DFT results

formula; space group; method; result
Pm-3n W(100) on Pm-3n Nb3Au(100); -; r²SCAN+rVV10; "work of separation 6.57 J/m²; shortest distance across 2.50 Å; contact potential 1.04 eV"
InAs1−xSbx (x = 0.0625)/AlAs1−xSbx (x = 0.75) heterostructure on GaSb(001); -; HSE06 + SOC; "electron barrier from the first layer into the second 1.21 eV; hole barrier from the first layer into the second -0.0386 eV; calculated first layer's gap 0.208 eV; calculated second layer's gap 1.38 eV"
R-3m KLaTe2(10-11) on P42/mnm GeO2(100); -; r²SCAN+rVV10 with HSE06 band edges; "valence offset (film less substrate) 3.08 eV; conduction offset (film less substrate) 1.29 eV"
film of Fm-3m Co2MnSn(100) on Pm-3m barium zirconate (100); -; r²SCAN+rVV10; "shortest distance across 1.93 Å; interface dipole 1.03 eV"
Fm-3m sodium chloride (100) on top of Fm-3m lithium sulfide (110); -; r²SCAN+rVV10 with HSE06 band edges; "valence offset (film less substrate) -2.81 eV; conduction offset (film less substrate) -0.449 eV"
NH4Lu2Be2F11; R3; r2SCAN; "density 4.54 g/cm³; cohesive energy 5.08 eV/atom"
intermetallic HfTa2; I4/mmm; r2SCAN; magnetic moment 0.00 μB per atom
Fm-3m strontium fluoride (110) on top of P31c germanium nitride (10-10); -; r²SCAN+rVV10 with HSE06 band edges; "valence offset (film less substrate) -3.55 eV; conduction offset (film less substrate) 1.70 eV"